BiZnO2F (space group P4mm), (100) surface / r²SCAN+rVV10 / surface energy γ 0.98 J m-2
YHgInS4 (space group Imma, No. 74) / r²SCAN / total magnetic moment per atom 0.00 μB per atom
Sc2CoAl3 (20-21) (space group P63/mmc, No. 194) / r²SCAN / surface energy γ 1.65 J m-2
Cu4Ti3O8 (space group R-3m), (10-14) surface / r²SCAN / surface energy γ 1.17 J m-2
AgZn2GaTe4 (space group I-42m, No. 121) / G0W0 with spin-orbit coupling / calculated E_gap 1.63 eV
Li16Zn8Al16Se39 (space group P1, No. 1) / HSE / calculated E_gap 3.14 eV
double perovskite Ba2CaMoO6 (100) / r²SCAN / surface energy γ 1.00 J m-2
Fe3Co9Al4 (space group Pm-3m, No. 221) / r²SCAN / G-modulus 117 GPa / tensile modulus 294 GPa